Computed values

r2SCAN+rVV10 predicts that Al-doped anatase TiO₂ with 2 Al substituting for Ti and 1 oxygen vacancy per 8 formula units (lowest arrangement found, (001) film at -2% biaxial strain, space group P1, the ideal anatase cell's axes a ≤ b) (remark: not checked against measurements; the anatase cell is partly reconstructed; functionals give different forms of the anatase cell; an anion lies between two sites, so this means little; includes local shifts around the defects) has a mean polar displacement of Ti along a of 0.008 Å, a mean polar displacement of Ti along b of 0.031 Å, a mean polar displacement of Ti along c of 0.046 Å and an ionic polarization from formal charges of 8.9 μC/cm².